DFT results

According to PBEsol, ScTlK$_2$Br$_6$ [Fm-3m] has a volume of 37 Å³/atom.

At the PET-OMAD-S (machine-learned potential) level, VTiTa$_2$C$_4$ [P2/m] (-1% biaxial strain in the (010) plane) shows a volume of 10 Å³/atom.